oxygen vacancy (V_O) in low-density amorphous InGaZnO<sub>4</sub> (ρ = 5.24 g/cm³), O site with 2 Ga + 1 Zn neighbours, averaged over 6 sites
functional: hybrid DFT (HSE06)
remark: a learned potential made the glass; not checked against measurements; the RPA puts such levels lower in energy
charge-state transition level (2+/0) under the CBM: 0.12 eV
(+2/0) level depth below E<sub>C</sub>, both charge states fixed at one site: 0.14 eV

F on O's site in amorphous In-Ga oxide (In:Ga = 1:2), mean over sites
functional: DD-PBE0
remark: a learned potential made the glass; not checked against measurements; some sites trap no further electrons; some of its traps are shallow in r2SCAN, and may ionise in a larger cell
charge-state transition level (+/-) under the CBM: -0.10 eV

substitutional N on the O site in amorphous Ga-Zn-O (Ga:Zn = 1:2), O site with Ga–O = 1.92 Å and Zn–O = 1.96, 1.99, 2.09 Å before defect formation
functional: DFT (r2SCAN)
remark: a learned potential made the glass; not checked against measurements, and a related check on crystals missed; a single hole may be bound too weakly; one site in one model
charge-state transition level (+/0) under the CBM: 1.25 eV
charge-state transition level (0/-) under the CBM: 1.05 eV
charge-state transition level (+/0) referenced to the VBM: 0.09 eV
charge-state transition level (0/-) referenced to the VBM: 0.29 eV

self-trapped holes (a peroxide at charge +2) in amorphous In-Ga oxide (In:Ga = 2:1), on atoms within a few Å of an O site at the top of the valence band, originally bonded to Ga at 1.82 Å, In at 2.11 Å, In at 2.25 Å
functional: DD-PBE0
remark: a learned potential made the glass; not checked against measurements, and a related check on crystals missed; a single hole may be bound too weakly; one site in one model
charge-state transition level (2+/+) under the CBM: 1.49 eV
charge-state transition level (+/0) under the CBM: 2.08 eV
charge-state transition level (2+/+) referenced to the VBM: 1.85 eV
charge-state transition level (+/0) referenced to the VBM: 1.26 eV

O-site N dopant in amorphous InGaZnO (In/Ga/Zn = 2/1/1), where the host O atom was bonded to Ga at 1.86 and 1.88 Å, to Zn at 2.10 Å and to In at 2.14 Å
functional: HISS
remark: a learned potential made the glass; not checked against measurements, and a related check on crystals missed; a single hole may be bound too weakly; one site in one model
charge-state transition level (+/0) under the CBM: 0.84 eV
charge-state transition level (0/-) under the CBM: 2.03 eV
charge-state transition level (+/0) referenced to the VBM: 2.32 eV
charge-state transition level (0/-) referenced to the VBM: 1.13 eV